First-principles data

* zinc-blende GaSb, Va_Sb, in the q = -1 charge state: r2SCAN meta-GGA (remark: such values missed their lab check, which had only other elements; metastable, as the same atoms form a lower defect; one k-point can split like atoms by about 0.3 eV) average initial-state Sb 3d core-level shift (CLS, binding-energy scale) from pristine bulk for 2 atoms in the shell 4.3 Å from the defect center, higher in value of the shell's 2 environments -0.23 eV, initial-state contribution to the Ga 2p XPS binding-energy shift from the pristine crystal, averaged over 4 atoms 5.2 Å from the defect centre -0.32 eV